Computed values

crystal & space group & system & method & remark & energy of N2's fragments side by side in r2SCAN [eV] \\
\hline
hexagonal Be$_2$Fe & P6$_3$/mmc & (0001) face & r2SCAN meta-GGA & on the Fe side of (0001), next to Be and Fe & -1.21 \\
orthorhombic SnNiLaSr & Pnma & (101) face & r2SCAN meta-GGA & on (101), next to La, Sn and Sr & -4.15 \\
LaMn2Ni3 & Cmmm & (010) surface & r2SCAN meta-GGA & on the Ni side of (010), next to La, Mn and Ni & -1.83 \\
trigonal Al$_2$Ru$_3$Ti & P-3m1 & (11-20) face & r2SCAN meta-GGA & on (11−20), next to Al, Ru and Ti & -1.78 \\